r²SCAN+rVV10 run on melt-quenched amorphous GeSiS (atomic ratio Ge:Si:S = 14:36:50) (remark: a learned potential made the glass; this method failed its lab check; its conductivities tend to be low) finished: Allen-Feldman thermal conductivity (100 K) = 0.202 W/(m K), Allen-Feldman thermal conductivity (150 K) = 0.235 W/(m K), Allen-Feldman thermal conductivity (200 K) = 0.253 W/(m K), Allen-Feldman thermal conductivity (250 K) = 0.265 W/(m K), Allen-Feldman thermal conductivity (400 K) = 0.280 W/(m K), Allen-Feldman thermal conductivity (500 K) = 0.284 W/(m K)
r²SCAN+rVV10 run on melt-quenched amorphous Al21.6La18.4O60 (remark: a learned potential made the glass; this method failed its lab check; its conductivities tend to be low) finished: Allen-Feldman thermal conductivity (100 K) = 0.390 W/(m K), Allen-Feldman thermal conductivity (150 K) = 0.545 W/(m K), Allen-Feldman thermal conductivity (200 K) = 0.656 W/(m K), Allen-Feldman thermal conductivity (250 K) = 0.734 W/(m K), Allen-Feldman thermal conductivity (400 K) = 0.859 W/(m K), Allen-Feldman thermal conductivity (500 K) = 0.898 W/(m K)
r²SCAN+rVV10 run on melt-quenched amorphous GeAsSe (atomic ratio Ge:As:Se = 34:29:37) (remark: a learned potential made the glass; this method failed its lab check; its conductivities tend to be low) finished: Allen-Feldman thermal conductivity (100 K) = 0.165 W/(m K), Allen-Feldman thermal conductivity (150 K) = 0.177 W/(m K), Allen-Feldman thermal conductivity (200 K) = 0.182 W/(m K), Allen-Feldman thermal conductivity (250 K) = 0.185 W/(m K), Allen-Feldman thermal conductivity (400 K) = 0.188 W/(m K), Allen-Feldman thermal conductivity (500 K) = 0.189 W/(m K)
r²SCAN+rVV10 run on amorphous As32Sb31Te37 (remark: a learned potential made the glass; this method failed its lab check; its conductivities tend to be low) finished: Allen-Feldman thermal conductivity (600 K) = 0.152 W/(m K)
r²SCAN+rVV10 run on melt-quenched amorphous InGeAsTe (atomic ratio In:Ge:As:Te = 8:9:10:73) (remark: a learned potential made the glass; this method failed its lab check; its conductivities tend to be low) finished: Allen-Feldman thermal conductivity (600 K) = 0.130 W/(m K)
r²SCAN+rVV10 run on melt-quenched amorphous Ga30.3Si8.1O61.6 (remark: a learned potential made the glass; this method failed its lab check; its conductivities tend to be low) finished: Allen-Feldman thermal conductivity (600 K) = 0.870 W/(m K)
r²SCAN+rVV10 run on amorphous Zr53La23Hf12Ti12 oxide (remark: a learned potential made the glass; this method failed its lab check; its conductivities tend to be low) finished: Allen-Feldman thermal conductivity (600 K) = 1.04 W/(m K)
r²SCAN+rVV10 run on melt-quenched amorphous Hf23.6Al6.3La5.3O64.7 (remark: a learned potential made the glass; this method failed its lab check; its conductivities tend to be low) finished: Allen-Feldman thermal conductivity (100 K) = 0.392 W/(m K), Allen-Feldman thermal conductivity (150 K) = 0.542 W/(m K), Allen-Feldman thermal conductivity (200 K) = 0.659 W/(m K), Allen-Feldman thermal conductivity (250 K) = 0.744 W/(m K), Allen-Feldman thermal conductivity (400 K) = 0.883 W/(m K), Allen-Feldman thermal conductivity (500 K) = 0.926 W/(m K)
r²SCAN+rVV10 run on melt-quenched amorphous La21.1Nb13.5O65.4 (remark: a learned potential made the glass; this method failed its lab check; its conductivities tend to be low) finished: Allen-Feldman thermal conductivity (100 K) = 0.390 W/(m K), Allen-Feldman thermal conductivity (150 K) = 0.514 W/(m K), Allen-Feldman thermal conductivity (200 K) = 0.602 W/(m K), Allen-Feldman thermal conductivity (250 K) = 0.664 W/(m K), Allen-Feldman thermal conductivity (400 K) = 0.761 W/(m K), Allen-Feldman thermal conductivity (500 K) = 0.791 W/(m K)
r²SCAN+rVV10 run on melt-quenched amorphous Ga27.2Zn16O56.8 (remark: a learned potential made the glass; this method failed its lab check; its conductivities tend to be low) finished: Allen-Feldman thermal conductivity (100 K) = 0.473 W/(m K), Allen-Feldman thermal conductivity (150 K) = 0.613 W/(m K), Allen-Feldman thermal conductivity (200 K) = 0.703 W/(m K), Allen-Feldman thermal conductivity (250 K) = 0.765 W/(m K), Allen-Feldman thermal conductivity (400 K) = 0.861 W/(m K), Allen-Feldman thermal conductivity (500 K) = 0.891 W/(m K)
r²SCAN+rVV10 run on melt-quenched amorphous AsSbSe (atomic ratio As:Sb:Se = 13:34:53) (remark: a learned potential made the glass; this method failed its lab check; its conductivities tend to be low) finished: Allen-Feldman thermal conductivity (600 K) = 0.168 W/(m K)
r²SCAN+rVV10 run on amorphous Si58Ca33Zr9 oxide (remark: a learned potential made the glass; this method failed its lab check; its conductivities tend to be low) finished: Allen-Feldman thermal conductivity (100 K) = 0.437 W/(m K), Allen-Feldman thermal conductivity (150 K) = 0.589 W/(m K), Allen-Feldman thermal conductivity (200 K) = 0.686 W/(m K), Allen-Feldman thermal conductivity (250 K) = 0.753 W/(m K), Allen-Feldman thermal conductivity (400 K) = 0.867 W/(m K), Allen-Feldman thermal conductivity (500 K) = 0.907 W/(m K)